{"compound": "Pd₃Mg", "space_group": "No. 225", "method": "DFT-r2SCAN", "interband contribution to ε_2 at 0.5 eV": 68, "interband contribution to ε_2 at 0.75 eV": 54, "interband contribution to ε_2 at 1 eV": 39, "interband contribution to ε_2 at 1.25 eV": 26, "interband contribution to ε_2 at 1.5 eV": 25, "interband contribution to ε_2 at 2 eV": 24}
{"compound": "IrPtTe₃", "space_group": "No. 166", "method": "r2SCAN+rVV10", "interband contribution to ε_2 at 0.5 eV": 65, "interband contribution to ε_2 at 0.75 eV": 37, "interband contribution to ε_2 at 1 eV": 23, "interband contribution to ε_2 at 1.25 eV": 16, "interband contribution to ε_2 at 1.5 eV": 18, "interband contribution to ε_2 at 2 eV": 16}